Simulation summary

| crystal | case | method | remark | average initial-state binding-energy shift ΔE_B of the Si 2p level from its mean in the interior of the amorphous SiO₂ [eV] | minimum initial-state Si 2p core-level shift relative to the mean line inside the amorphous SiO₂ [eV] | maximum initial-state Si 2p core-level shift relative to the mean line inside the amorphous SiO₂ [eV] |
|---|---|---|---|---|---|---|
| SiO2 on diamond(111) | model's 24 Si atoms bonded to four O in the amorphous SiO2 in a stack | PBEsol on HSE06 geometries | atoms' shifts narrowly missed their lab check; one small model of the interface; the frozen core made Si's shifts 12% too large in test molecules | -0.59 | -1.31 | 0.18 |